DFT results

| compound | system | method | remark | result |
|---|---|---|---|---|
| polar o-phase (Pca21) ZrO$_{2}$ (110) film with 8 layers of metal ions and vacuum on both sides | bulk P along [001], H$_{2}$O surface density of 3 per 37 Å² on each of the two faces | r2SCAN+rVV10 | not checked against measurements | spacing between cation layers 1 and 2 (counted from the surface, mean of both faces) 1.635 Å; spacing between cation layers 2 and 3 (counted from the surface, mean of both faces) 2.024 Å; spacing between cation layers 3 and 4 (counted from the surface, mean of both faces) 1.627 Å; spacing between cation layers 4 and 5 (counted from the surface, mean of both faces) 2.035 Å |
| low-density non-crystalline InGaZnO$_{4}$ (mass density 5.24 g/cm³) | O atom (bonded to 2 In and 1 Zn; 3.71 Å from the defect) at an O vacancy (charge 0; the missing O was bonded to 1 Ga and 2 Zn; nearest metals Ga at 1.4 Å, Zn at 1.6 Å, Zn at 2.4 Å, Zn at 3.2 Å and In at 3.5 Å) | HSE06 on r2SCAN geometries | such values missed their lab check; a learned potential made the glass | quadrupole coupling C_Q of ¹⁷O 5.13 MHz |
| nitrogen substituting for oxygen in amorphous indium gallium zinc oxide (In:Ga:Zn = 1:4:1) | local environment of the original O: Zn–O 1.96 and 1.98 Å, Ga–O 2.02 Å, In–O 2.17 Å | HISS | a learned potential made the glass; not checked against measurements, and a related check on crystals missed; a single hole may be bound too weakly; one site in one model; includes a lasting rearrangement of the glass | transition level below conduction band (+1/0) 1.14 eV; transition level above valence band (+1/0) 2.79 eV |
| rock salt GaN with Sc on 12.5% of the cation sites | stress-free, one quasi-random Ga42Sc6N48 cell | r2SCAN+rVV10 | - | mean Bader charge of Ga 1.74 e; mean Bader charge of Sc 1.93 e; mean Bader charge of N -1.76 e |
| aqueous conversion of [WO(C3H4O3)(OH)2(H2O)] (distorted octahedral, singlet, ligand bound by 1 alcohol O and 1 carboxyl O) to [WO(C3H4O3)(OH)2] (square pyramidal, singlet, ligand bound by 1 alcohol O and 1 carboxyl O) | balanced by liquid water; ligand, in any protonation state: L-lactate | r2SCAN-D4/SMD//B3LYP-D4 with no outer waters | not checked against measurements | standard Gibbs energy change at 25 °C 13.8 kJ/mol |
| gaseous SiH2Br | name: bromosilyl radical | CCSD(T)//ωB97X-D3(BJ) | not checked against measurements | vertical ionization energy 8.66 eV; vertical electron affinity 1.27 eV; adiabatic electron affinity 2.01 eV; anion vertical detachment energy 2.66 eV |
| Si$_{2}$Cl$_{6}$ adsorbed on the Si-terminated Mo$_{3}$Si(110) surface | - | r2SCAN+rVV10//rev-vdW-DF2 | the same calculation in rev-vdW-DF2 missed its lab check on binding energies | harmonic free energy of adsorption at 10 Pa (200 °C) 0.63 eV; harmonic free energy of adsorption at 10 Pa (300 °C) 0.89 eV; harmonic free energy of adsorption at 10 Pa (400 °C) 1.15 eV |
| amorphous In-Ga oxide (In:Ga = 1:2) | In atom (neighbours O at 2.04, 2.13, 2.14, 2.23 and 2.23 Å; nearest metal Ga at 2.95 Å; 4.39 Å from the defect) at an O vacancy (charge +1; the missing O was bonded to 1 In and 2 Ga; nearest metals Ga at 1.8 Å, Ga at 1.9 Å, In at 2.0 Å, Ga at 3.0 Å and Ga at 3.3 Å) | LAK on r2SCAN geometries | a learned potential made the glass; this form is never the stable one in HSE06 | net s spin on the atom (in its PAW sphere) 0.005 electrons; net p spin on the atom (in its PAW sphere) 0.002 electrons; net d spin on the atom (in its PAW sphere) 0.000 electrons |